{"compound": "Te", "system": "(0001)-oriented film, ca. 12 Å thick, outermost tellurium exchanged for selenium", "method": "revPBE", "remark": "doubtful", "electronic DOS in a window of about ±0.2 eV centered on the Fermi energy [states/eV per atom]": 0.084}
{"compound": "rock-salt InN (001)", "system": "thickness t = 9.3 Å", "method": "DFT-LDA", "remark": "doubtful", "electronic DOS in a window of about ±0.2 eV centered on the Fermi energy [states/eV per atom]": 0.088}
{"compound": "Ga₂NiS₄", "system": "isolated sheet", "method": "DFT (PBE)", "E_vac − E_VBM [eV]": 4.48}
{"compound": "orthorhombic PtCoGeSi", "space_group": "Pmc2₁, No. 26", "method": "MACE-MPA-0 (machine-learned potential)", "remark": "without LO-TO splitting", "highest optical phonon frequency at Γ [cm-1]": 362}
{"compound": "Al3GaO6", "space_group": "Cm", "method": "DFT-LDA", "mixing enthalpy with respect to C2/m Ga₂O₃ and C2/m Al₂O₃ [meV atom⁻¹]": 5.537}
{"compound": "orthorhombic Hg₂CdS₃", "space_group": "Cmc2₁, No. 36", "method": "r2SCAN meta-GGA", "D_calc [g/cm^3]": 6.533, "average distance from each atom to its closest neighbor [Å]": 2.551, "a [Å]": 12.54, "unit-cell edge length b [Å]": 7.245, "cell length c [Å]": 6.821, "mean interatomic distance between cadmium and its 4 nearest neighbouring atoms [Å]": 2.545}
{"compound": "rhombohedral ordered In₀.₂Ga₀.₄Al₀.₄As (112̄0)", "space_group": "R3m, No. 160", "system": "thickness t = 8.2 Å", "method": "r2SCAN meta-GGA", "calculated VBM–CBM gap [eV]": 1.42}
{"compound": "hexagonal GaCo₃ (0001)", "space_group": "P6₃/mmc, No. 194", "system": "thickness t = 6.1 Å", "method": "r2SCAN meta-GGA", "remark": "doubtful: it includes the strain energy of another functional's geometry", "surface energy per unit area [J m⁻²]": 1.48}
{"compound": "trigonal Ta₂HfSi₉C₁₂", "space_group": "P31m, No. 157", "method": "DFT (PBE)", "electronic DOS in a window of about ±0.4 eV centered on the Fermi energy [states/eV per atom]": 0.202, "mixing enthalpy with respect to P3m1 TaSi₃C₄ and P3m1 HfSi₃C₄ [meV atom⁻¹]": 0.825}
{"compound": "rhombohedral ordered In₀.₆Al₀.₄P₀.₆As₀.₄ (112̄0)", "space_group": "R3m, No. 160", "system": "thickness t = 8.2 Å", "method": "PET-MAD-S 1.6 (machine-learned potential)", "surface energy per unit area [J m⁻²]": 0.66}
{"compound": "SrYTiB2O7", "space_group": "R3", "method": "DFT (PBE)", "remark": "doubtful: it includes the strain energy of another functional's geometry", "ΔHf [eV per atom]": -2.78}
{"compound": "cubic Pa₃Sb₄", "space_group": "I4̄3d, No. 220", "method": "LAK", "electronic DOS in a window of about ±0.4 eV centered on the Fermi energy [states/eV per atom]": 2.233}
{"compound": "BiSbSeTe₂", "system": "neutral Te vacancy (site 3 of 4) in a sheet, cell size N_atoms = 20", "method": "r2SCAN meta-GGA", "vertical distance between the top and bottom atoms [Å]": 7.505, "average outward relaxation of the first-neighbor shell around the defect [Å]": -0.130, "largest displacement of a host atom [Å]": 0.411}
{"compound": "hexagonal Ti₃Si₃N₈", "space_group": "P6̄, No. 174", "system": "Sb atom occupying a Ti lattice site, sublattice concentration 1/6", "method": "MACE-MPA-0 (machine-learned potential)", "substitutional energy [eV]": 4.73}
{"compound": "ZrTi2N3", "space_group": "P-3m1", "system": "(10-10) surface, 5.3 Å film", "method": "DFT (PBEsol)", "surface energy per unit area [J m⁻²]": 2.99}
{"compound": "K2MgCrF6", "space_group": "I4/mmm", "method": "DFT-LDA", "average electron effective mass [m0]": 2.58}
{"compound": "rhombohedral YRbS₂ (112̄0)", "space_group": "R3̄m, No. 166", "system": "thickness t = 8.2 Å", "method": "HSE06@PBE", "CBM depth below vacuum [eV]": 1.58}
{"compound": "monoclinic ordered Sn₀.₅Ge₀.₅O₂", "space_group": "P2₁/c, No. 14", "method": "DFT (PBE)", "volume per atom [Å³/atom]": 11.1}
{"compound": "rhombohedral ordered YSc₀.₅Al₀.₅N₂", "space_group": "R3m, No. 160", "system": "neutral N vacancy (site 1 of 8), supercell size: 48 atoms, reference: pure elements", "method": "r2SCAN+D3(BJ)-ATM", "remark": "doubtful: it includes the strain energy of another functional's geometry", "formation energy E_f [eV]": 4.08}
{"compound": "wurtzite BN", "system": "neutral N vacancy, cell size N_atoms = 36", "method": "DFT (PBEsol)", "net spin magnetisation per cell [μB]": 0.968, "largest local magnetic moment (spin contribution) [μB]": 0.279}
{"compound": "tetragonal TaP₄ (101)", "space_group": "P4/mmm, No. 123", "system": "thickness t = 8.1 Å", "method": "AM05", "electronic DOS in a window of about ±0.2 eV centered on the Fermi energy [states/eV per atom]": 0.536}
{"compound": "Cd4HgS5", "space_group": "I-4m2", "system": "(100) surface, 4.2 Å film", "method": "LAK", "CBM depth below vacuum [eV]": 4.02}
{"compound": "cubic BaF₂ (111)", "space_group": "Fm3̄m, No. 225", "system": "thickness t = 7.2 Å", "method": "HSE06@PBE", "calculated VBM–CBM gap [eV]": 7.97, "experimental value": "bulk BaF2 (Fm-3m): band gap 10.5 eV"}
{"compound": "trigonal SnInAg (112̄0)", "space_group": "P3m1, No. 156", "system": "thickness t = 8.5 Å", "method": "DFT (PBEsol)", "calculated VBM–CBM gap [eV]": 0.00}